{"formula": "WTa3C2", "sg": "P3m1", "case": "neutral Vac_C (next to 3 Ta and 3 W), 24 atoms/cell", "xc": "GGA-PBEsol", "avg. 1NN radial relaxation around the defect (+ outward, − inward) [Å]": 0.002, "maximum host-atom displacement Δr_max [Å]": 0.041}
{"formula": "HfGe3O8", "sg": "P2/m", "xc": "MACE-MPA-0 (machine-learned potential)", "average volume per atom [Å3/atom]": 10}
{"formula": "In2TeSe", "sg": "Cm", "case": "isolated sheet, 2-layer", "xc": "HSE06@PBE", "computed VBM–CBM gap [eV]": 1.5}
{"formula": "Rb2FBr", "sg": "P4/mbm", "xc": "r²SCAN", "average volume per atom [Å3/atom]": 31}
{"formula": "B2 RuAl", "sg": "Pm-3m", "case": "(110) surface, 12.6 Å film", "xc": "GGA-PBE", "N(E) within ~0.2 eV of EF [states/eV per atom]": 0.960}
{"formula": "MgZn3O4", "sg": "Amm2", "case": "neutral O vacancy (next to 1 Mg and 3 Zn), 32-atom cell, from the pure elements", "xc": "GGA-PBEsol", "defect formation enthalpy ΔHf [eV]": 4.3}
{"formula": "ZrAsBr", "sg": "P3m1", "case": "isolated sheet, 1-layer slab", "xc": "r²SCAN", "computed Eg^dir [eV]": 2.065}
{"formula": "Ga3In2P2As3", "sg": "Cm", "xc": "PBE+D3(BJ)", "remark": "doubtful: the gap is so narrow that the bands may be inverted", "directional harmonic mean hole mass ⟨1/mh*⟩⁻¹ [m₀]": 0.062}
{"formula": "ReMoSe4", "sg": "Cm", "case": "isolated sheet, 2-layer", "xc": "PBE+D3(BJ)", "mean nearest-neighbor separation [Å]": 2.512, "out-of-plane distance between the outermost atoms [Å]": 9.984, "mean layer spacing [Å]": 6.408}
{"formula": "indium monophosphide", "case": "(110) slab, approximately 10 Å thick, with Sb on the outermost P sites", "xc": "HSE06@PBE", "computed Eg^dir [eV]": 1.073}
{"formula": "Ni2ZnCu", "sg": "Fm-3m", "case": "(110) surface, 4.0 Å film", "xc": "DFT-LDA", "surface energy γ [J/m2]": 2.1}
{"formula": "Ga2TeSe", "sg": "P3m1", "xc": "PET-OMat-S+D3(BJ) (machine-learned potential)", "average volume per atom [Å3/atom]": 27}
{"formula": "PbLi4Se2I2", "sg": "P4/mmm", "xc": "GGA-PBE", "remark": "doubtful", "mean electronic dielectric constant ε∞": 5.676, "long-wavelength index of refraction (isotropic average)": 2.382}
{"formula": "LaCeMg2", "sg": "Fm-3m", "xc": "WC", "magnetization M [μ_B/atom]": 0.2}
{"formula": "LiNa2N3O6", "sg": "Imm2", "xc": "HSE06@PBE", "computed VBM–CBM gap [eV]": 4.1}
{"formula": "Zr2GeSiO8", "sg": "P-4m2", "case": "Sb_Zr, sublattice concentration 1/4", "xc": "r²SCAN", "net spin magnetisation per cell [μB]": 1, "largest single-site spin moment (m_max) [μB]": 0.229}